When orthorhombic NiSi (001)/hexagonal MnBi (10-10) is calculated with r2SCAN+rVV10, the ideal work of separation is 1.77 J m-2, the shortest film–substrate distance is 2.50 Å and the work function difference (NiSi minus MnBi) is 0.166 eV.

We ran r2SCAN+rVV10 on Pm-3m FeNi3(111) on R3m Sb2TeSe2(0001) (remark: this method failed a lab check: work of separation) and found that its ideal work of separation is 1.31 J m-2.

When tetragonal OsAl2 (110)/cubic GaAs (111)B is calculated with r2SCAN+rVV10, the ideal work of separation is 1.91 J m-2, the shortest film–substrate distance is 2.57 Å and the interface dipole potential step ΔV is -0.651 eV.

We ran r2SCAN+rVV10 on Fm-3m YH2(111) on Fm-3m ZrO2(111), fit 2 (remark: this method failed a lab check: work of separation) and found that its ideal work of separation is 1.14 J m-2.

We ran r2SCAN+rVV10 on trigonal MgAl2C2 (0001)/trigonal HfS2 (0001) and found that its ideal work of separation is 0.647 J m-2, its shortest film–substrate distance is 2.52 Å and its interface dipole potential step ΔV is -1.71 eV.

When rhombohedral GeSb2Te4 (0001)/hexagonal WS2 (0001) is calculated with r2SCAN+rVV10, the ideal work of separation is 0.279 J m-2, the shortest film–substrate distance is 3.49 Å and the interface dipole potential step ΔV is -0.0765 eV.

We ran r2SCAN+rVV10 on rhombohedral Al2O3 (0001)/rhombohedral Ba3P2O8 (0001) and found that its ideal work of separation is 1.53 J m-2, its shortest film–substrate distance is 1.86 Å and its interface dipole potential step ΔV is 2.31 eV.

We ran r2SCAN+rVV10 on orthorhombic Rh2O3 (100)/rhombohedral Ga2O3 (01-12) and found that its ideal work of separation is 3.58 J m-2, its shortest film–substrate distance is 1.95 Å and its interface dipole potential step ΔV is -0.380 eV.

When cubic CdS (110)/tetragonal BaTiO3 (110), coincidence cell 2 is calculated with r2SCAN+rVV10, the ideal work of separation is 1.14 J m-2, the shortest film–substrate distance is 2.46 Å and the interface dipole potential step ΔV is 1.03 eV.

We ran r2SCAN+rVV10 on cubic Ag (111)/monoclinic Al2Ge2O7 (11-1) (remark: this method failed a lab check: work of separation) and found that its ideal work of separation is 0.522 J m-2.

We ran r2SCAN+rVV10 on cubic PtP2 (110)/tetragonal CuInS2 (110) and found that its ideal work of separation is 1.46 J m-2, its shortest film–substrate distance is 2.25 Å and its interface dipole potential step ΔV is -0.0221 eV.

When W (111) [Pm-3n]/rhombohedral Y2C (0001) is calculated with r2SCAN+rVV10, the ideal work of separation is 3.32 J m-2, the shortest film–substrate distance is 3.14 Å and the work function difference (W minus Y2C) is 0.466 eV.